AuIn7Ga8Al16O48 (P2, #3); DFT-HSE06; atomic volume: 11.6 Å³/atom
GaGe2As (I-42d); r2SCAN+rVV10; atomic volume: 22.9 Å³/atom
La32RuSb23 (I-4, #82); DFT-PBEsol; atomic volume: 31.1 Å³/atom
Ag2HgGeTeSe3 (Cm, #8); r2SCAN+rVV10; atomic volume: 27.1 Å³/atom
Pd6Si (Cmcm, #63); DFT-r2SCAN; atomic volume: 14.8 Å³/atom
Hg3ZnS4 (P-43m, #215); r2SCAN+rVV10; atomic volume: 23.9 Å³/atom
InGa6TcSi8O28 (P1, #1); DFT-r2SCAN; atomic volume: 11.0 Å³/atom
Co16Al15B (Cmmm); DFT-r2SCAN; atomic volume: 11.1 Å³/atom